compound & symmetry & case & functional & result \\
\hline
BaCoZnAl & R3m & +4.5% (11-20) biaxial strain & r²SCAN & D(E) averaged from about 0.2 eV below to about 0.2 eV above E$_{F}$ 0.779 states/eV per atom; ⟨v$_{F}$⟩ 3.256 10⁵ m/s; mean in-plane stress σ$_{∥}$ (positive = tensile) 4.060 GPa \\
WTiMo2O8 & Cm & - & GGA-PBEsol & E$_{form}$ -2.21 eV atom⁻¹ \\
Nb$_{2}$Co$_{2}$In & P4/mbm & uniaxial [100] strain of +3%, laterally clamped & r²SCAN & avg. NN distance r$_{NN}$ 2.604 Å; shortest Nb nearest-neighbour distance 2.584 Å; d$_{max}$ from Nb to its first coordination shell 2.635 Å \\
ordered In$_{0.5}$Ga$_{0.5}$As & P3m1 & +0.8% (10-10) biaxial strain & r²SCAN & lattice parameter c 20.77 Å; density 5.361 g/cm^3; avg. NN distance r$_{NN}$ 2.533 Å; shortest In nearest-neighbour distance 2.595 Å; d$_{max}$ from In to its first coordination shell 2.664 Å; (10-10) out-of-plane strain -0.502 % \\